DFT results

According to time-dependent LDA, SrSiP2 (space group #122) has a main peak of electron energy loss by TDDFT of 15.3 eV.
According to time-dependent LDA, LiICl6 (space group #148) has a main peak of electron energy loss by TDDFT of 21.1 eV.
At the time-dependent LDA level, EuS2 (space group #14) shows a main peak of electron energy loss by TDDFT of 18.9 eV.
At the time-dependent LDA level, EuCl9 (space group #1) shows a main peak of electron energy loss by TDDFT of 21.5 eV.